DFT results

Task: estimate the PET-OMat-S (machine-learned potential) result for the (112̄0) surface of hexagonal ScBa₂CAs (space group P6̄m2) (4.2 Å film).
Answer: surface energy γ 0.3 J/m2

Q: What does PBE give for the (001) surface of rutile TiO₂ (space group P4₂/mnm) (4.4 Å film)?
A: The surface energy γ is 1.9 J/m2.
In the lab, TiO2 (rutile, P42/mnm) shows a mean surface energy of 2.2 J/m² (surface enthalpy).

Task: estimate the PBE result for the (100) surface of monoclinic WVSi₄ (space group C2/m) (7.9 Å film).
Answer: surface energy γ 2.3 J/m2

Task: estimate the PET-MAD-S 1.6 (machine-learned potential) result for the (101) surface of tetragonal CdCaF₄ (space group P4/mmm) (12.7 Å film).
Answer: surface energy γ 0.5 J/m2